[r²SCAN+D4] BiSbS3 (space group Pnma): bulk modulus B = 32 GPa
[r²SCAN+rVV10] Zr2CTe (space group P63/mmc): bulk modulus B = 146 GPa
[DFT-r2SCAN] Ti3MoC3 (space group Cmcm): bulk modulus B = 246 GPa
[r²SCAN+rVV10] Zr3SiO (space group Cmcm): bulk modulus B = 166 GPa
[DFT-r2SCAN] Ca2BN (space group C2/m): bulk modulus B = 44 GPa
[r²SCAN+rVV10] La4Bi3 (space group I-43d): bulk modulus B = 54 GPa
[DFT-r2SCAN] Sr4AuCd3 (space group Pmm2): bulk modulus B = 29 GPa
[DFT-r2SCAN] Pd7B3 (space group P63mc): bulk modulus B = 189 GPa